Simulation summary

When an O atom (in C12H15HfO; bonded to H and Hf; accepting 2 H bonds from O) of the adsorbed product of the step O-Hf(MeCp)2(OMe)* + H2O → O-Hf(MeCp)2(OH)* + MeOH (earlier: Hf(MeCp)2Me(OMe) binds at O-H and loses Me as CH4) on α-cristobalite SiO2(101) with 4.9 single silanols per nm² (coverage 0.61 per nm²) is calculated with HSE06 ΔSCF on r²SCAN+rVV10 geometries (remark: its lab check passed, but had no case like this; the product may have lower forms), the O 1s XPS binding energy referred to the vacuum level of the surface before adsorption and calibrated to a single measured peak is 537.41 eV and the O 1s CLS relative to the substrate component is -0.54 eV. We ran RPBE//r²SCAN+rVV10 on a full inhibitor layer of (dimethylamino)trimethylsilane (bound by SiMe3(NMe2) → SiC5H14N* + ½ H2) on clean Cu(110) surface (1.08 nm² cell, 1.9 molecules per nm²) (remark: r2SCAN+rVV10 missed its lab check on layers' densities and losses) and found that its mean energy of reaction per molecule is 1.24 eV and its reaction energy for returning the most weakly bound molecule to the layer is 1.42 eV. When an isolated pair of neutral Ar and Kr atoms (lowest electronic state found, positive if the Kr end is positive) is calculated with scalar-relativistic r²SCAN, the dipole moment function μ(R) at R = 0.2 Å is 0.44 D, the dipole moment function μ(R) at R = 0.25 Å is -1.53 D, the dipole moment function μ(R) at R = 0.3 Å is -2.42 D, the dipole moment function μ(R) at R = 0.35 Å is -2.59 D, the dipole moment function μ(R) at R = 0.4 Å is -2.73 D and the dipole moment function μ(R) at R = 0.45 Å is -0.72 D. When interstitial Hf inside the layer in free-standing monolayer 1T-HfS2 is calculated with rev-vdW-DF2 (remark: depends on the cell's size; a carrier spreads over the cell; the same atoms are lower as another defect; not checked against measurements), the binding energy of the free neutral atom to the sheet (positive if bound) is 4.67 eV.